Ta4Pt2C (Fd-3m) | DFT-r2SCAN | imaginary dielectric function ε<sub>2</sub> (interband only) at 3 eV: 14 | imaginary dielectric function ε<sub>2</sub> (interband only) at 5 eV: 12
YIrSi (P4/nmm) | DFT-r2SCAN | imaginary dielectric function ε<sub>2</sub> (interband only) at 3 eV: 14 | imaginary dielectric function ε<sub>2</sub> (interband only) at 5 eV: 8.5